First-principles data

SrCaSn₂As₂ in P4mm was studied in r2SCAN+rVV10, where its Re(ε) at 633 nm equals 5.4 and its imaginary relative permittivity (2nk) at 633 nm equals 9.7.
Y₂Pd₉Pt in P4/mmm was studied in r2SCAN, where its Re(ε) at 633 nm equals -0.11 and its imaginary relative permittivity (2nk) at 633 nm equals 14.
MgZrIr2 in P4/mmm was studied in r2SCAN, where its Re(ε) at 633 nm equals -4.6 and its imaginary relative permittivity (2nk) at 633 nm equals 25.
MgNiIr₂ in C2/m was studied in r2SCAN, where its Re(ε) at 633 nm equals -8.8 and its imaginary relative permittivity (2nk) at 633 nm equals 22.
K3Ag2Cl6 in I4/mmm was studied in r2SCAN+rVV10, where its Re(ε) at 633 nm equals 2.1 and its imaginary relative permittivity (2nk) at 633 nm equals 0.58.
Within r2SCAN, Mn₂CoRu in P4/mmm is found to have a Re(ε) at 633 nm of 4.3 and an imaginary relative permittivity (2nk) at 633 nm of 23.
Y₂Ir₃ZnGe₄ in P4̄m2 was studied in r2SCAN, where its Re(ε) at 633 nm equals -5.0 and its imaginary relative permittivity (2nk) at 633 nm equals 12.
Within r2SCAN, LaAg₅Al₇ in Imm2 is found to have a Re(ε) at 633 nm of -5.1 and an imaginary relative permittivity (2nk) at 633 nm of 31.
Within r2SCAN, La2Pt4ZnAl3 in P-4m2 is found to have a Re(ε) at 633 nm of -6.6 and an imaginary relative permittivity (2nk) at 633 nm of 13.
Mg2PdSi2 in C2/m was studied in r2SCAN, where its Re(ε) at 633 nm equals 6.3 and its imaginary relative permittivity (2nk) at 633 nm equals 14.
Within r2SCAN, TlCu6S4 in I4/mmm is found to have a Re(ε) at 633 nm of 10 and an imaginary relative permittivity (2nk) at 633 nm of 4.8.
BaMgCuAs₂ in I4̄m2 was studied in r2SCAN, where its Re(ε) at 633 nm equals 6.9 and its imaginary relative permittivity (2nk) at 633 nm equals 5.1.
Ca₂Pd₄ZnSn₃ in P4̄m2 was studied in r2SCAN, where its Re(ε) at 633 nm equals -9.9 and its imaginary relative permittivity (2nk) at 633 nm equals 8.4.
MgZr₃ in I4/mmm was studied in r2SCAN, where its Re(ε) at 633 nm equals -3.7 and its imaginary relative permittivity (2nk) at 633 nm equals 21.
ZrTi₂ZnC in P4/mmm was studied in r2SCAN, where its Re(ε) at 633 nm equals 9.3 and its imaginary relative permittivity (2nk) at 633 nm equals 20.
Hf2MnIr in P4/mmm was studied in r2SCAN, where its Re(ε) at 633 nm equals 15 and its imaginary relative permittivity (2nk) at 633 nm equals 25.